Compound  Space group  Case  Theory  Cell volume per atom [Å³ per atom]
cesium hexabromostannate (Cs2SnBr6)  #225  -  PET-OMat-S (machine-learned potential)  39.8
Cd4SSe2Te  #156  -  LDA  27.9
Ta3C2Si  #194  -  r2SCAN  12.8
TiSiO4  P21  -  PBE  19.2
MoAl2  #123  under biaxial strain of -0.75% in the (001) plane  r2SCAN  18.7
HgZnS2  #160  external pressure of 6 GPa  PET-MAD-S 1.6+D3(BJ) (machine-learned potential)  20.6
SnMoO4  #65  -  PBE  12.2
YGaAlN3  #44  under biaxial strain of +0.8% in the (001) plane  PBEsol  11.0